When the (20-1) surface of Sc6O5 (C2/m) is calculated with r2SCAN+rVV10, the work function φ is 3.1 eV. When the (001) face of TiBiH (#129) is calculated with r2SCAN+D4, the work function φ is 4.2 eV.